Within TASK on r²SCAN geometries, C-substituted GaSb (F-43m, 3.12% C occupancy on the Ga site, 5.5×10²⁰ cm⁻³) (periodic array of neutral dopants, at the undoped r2SCAN+rVV10 lattice, no spin-orbit coupling) (remark: not checked against measurements; its carriers are neither clearly free nor bound) is found to have a CBM-referenced L-valley energy of the dopant-free host of 0.225 eV and an energy of the Δ valley (0.81 of the way from Γ to X) above the conduction band minimum in the undoped host of 0.684 eV. Within r2SCAN, GaSb (F-43m) with Cd on 6.25% of the Ga sites (1.1×10²¹ cm⁻³) (periodic array of neutral dopants, at the undoped r2SCAN+rVV10 lattice, no spin-orbit coupling) (remark: not checked against measurements) is found to have a CBM-referenced L-valley energy of the dopant-free host of 0.195 eV, a dopant-induced change in the L-valley offset from the conduction band edge of -0.016 eV, an energy of the Δ valley (0.81 of the way from Γ to X) above the conduction band minimum in the undoped host of 0.559 eV and a Δ(E<sub>valley</sub> − E<sub>c</sub>), doped minus undoped, for the CB valley at 0.81 of Γ→X of -0.018 eV. Within LAK on r²SCAN geometries, crystalline AlSb (F-43m) containing 6.25 Si_Al impurities per hundred Al sites (1.1×10²¹ cm⁻³) (periodic array of neutral dopants, at the undoped r2SCAN+rVV10 lattice, no spin-orbit coupling) (remark: not checked against measurements; its carriers are neither clearly free nor bound) is found to have a CBM-referenced L-valley energy of the dopant-free host of 0.216 eV and an energy of the Γ valley above the CBM (undoped) of 0.706 eV. AlSb (F-43m) with Zn on 3.12% of the Al sites (5.4×10²⁰ cm⁻³) (periodic array of neutral dopants, at the undoped r2SCAN+rVV10 lattice, no spin-orbit coupling) was studied in LAK on r²SCAN geometries (remark: not checked against measurements), where its CBM-referenced L-valley energy of the dopant-free host equals 0.216 eV, its dopant-induced change in the L-valley offset from the conduction band edge equals -0.005 eV, its energy of the Γ valley above the CBM (undoped) equals 0.705 eV and its change from undoped to doped in the band-edge-referenced energy of the conduction valley at k = 0 equals -0.014 eV. SiGe (F-43m) with Cd on 1.56% of the Ge sites (3.7×10²⁰ cm⁻³) (ordered alloy, periodic array of neutral dopants, at the undoped r2SCAN lattice, no spin-orbit coupling) was studied in r2SCAN (remark: not checked against measurements; its carriers are neither clearly free nor bound), where its CBM-referenced L-valley energy of the dopant-free host equals 0.421 eV and its dopant-induced change in the L-valley offset from the conduction band edge equals -0.007 eV. Zr-substituted GaAs (F-43m, 1.56% Zr occupancy on the Ga site, 3.4×10²⁰ cm⁻³) (periodic array of neutral dopants, at the undoped r2SCAN lattice, no spin-orbit coupling) was studied in LAK on r²SCAN geometries (remark: not checked against measurements), where its CBM-referenced L-valley energy of the dopant-free host equals 0.271 eV and its dopant-induced change in the L-valley offset from the conduction band edge equals -0.008 eV. Within LAK on r²SCAN geometries, AlSb (F-43m) with Sn on 1.56% of the Al sites (2.7×10²⁰ cm⁻³) (periodic array of neutral dopants, at the undoped r2SCAN+rVV10 lattice, no spin-orbit coupling) (remark: not checked against measurements) is found to have a CBM-referenced L-valley energy of the dopant-free host of 0.216 eV, a dopant-induced change in the L-valley offset from the conduction band edge of 0.011 eV, an energy of the Γ valley above the CBM (undoped) of 0.706 eV and a change from undoped to doped in the band-edge-referenced energy of the conduction valley at k = 0 of 0.016 eV. ZnTe (F-43m) with N on 1.56% of the Te sites (2.8×10²⁰ cm⁻³) (periodic array of neutral dopants, at the undoped r2SCAN+rVV10 lattice, no spin-orbit coupling) was studied in r2SCAN (remark: not checked against measurements), where its CBM-referenced L-valley energy of the dopant-free host equals 0.355 eV and its dopant-induced change in the L-valley offset from the conduction band edge equals 0.323 eV. Within r2SCAN, crystalline GaAs (F-43m) containing 6.25 Zr_Ga impurities per hundred Ga sites (1.4×10²¹ cm⁻³) (periodic array of neutral dopants, at the undoped r2SCAN lattice, no spin-orbit coupling) (remark: not checked against measurements) is found to have a CBM-referenced L-valley energy of the dopant-free host of 0.411 eV and a dopant-induced change in the L-valley offset from the conduction band edge of -0.090 eV. Within LAK on r²SCAN geometries, Se-substituted AlSb (F-43m, 3.12% Se occupancy on the Sb site, 5.4×10²⁰ cm⁻³) (periodic array of neutral dopants, at the undoped r2SCAN+rVV10 lattice, no spin-orbit coupling) (remark: not checked against measurements; its carriers are neither clearly free nor bound) is found to have a CBM-referenced L-valley energy of the dopant-free host of 0.216 eV and an energy of the Γ valley above the CBM (undoped) of 0.706 eV. crystalline AlSb (F-43m) containing 6.25 Se_Sb impurities per hundred Sb sites (1.1×10²¹ cm⁻³) (periodic array of neutral dopants, at the undoped r2SCAN+rVV10 lattice, no spin-orbit coupling) was studied in HSE06 on r²SCAN geometries (remark: not checked against measurements; its carriers are neither clearly free nor bound), where its CBM-referenced L-valley energy of the dopant-free host equals 0.191 eV and its energy of the Γ valley above the CBM (undoped) equals 0.524 eV. Within r2SCAN, Sc-substituted GaSb (F-43m, 3.12% Sc occupancy on the Ga site, 5.5×10²⁰ cm⁻³) (periodic array of neutral dopants, at the undoped r2SCAN+rVV10 lattice, no spin-orbit coupling) (remark: not checked against measurements) is found to have a CBM-referenced L-valley energy of the dopant-free host of 0.194 eV, a dopant-induced change in the L-valley offset from the conduction band edge of -0.025 eV, an energy of the Δ valley (0.81 of the way from Γ to X) above the conduction band minimum in the undoped host of 0.557 eV and a Δ(E<sub>valley</sub> − E<sub>c</sub>), doped minus undoped, for the CB valley at 0.81 of Γ→X of -0.113 eV.